First-principles data

| Crystal | Symmetry | Case | Theory | Remark | Result |
|---|---|---|---|---|---|
| Al2 Au2 Y1 | I4/mmm, No. 139 | - | GAM | doubtful: it relaxed to a cell whose proportions differ from the given one's by over 8% | lowest q = 0 optical phonon frequency ν_opt (minus sign if imaginary) 75.02 cm^-1 |
| S1 V2 Zr1 | Cmcm, No. 63 | in the ZrTi2S lattice | r2SCAN | - | elastic-constant Debye temperature TD 475.5 K |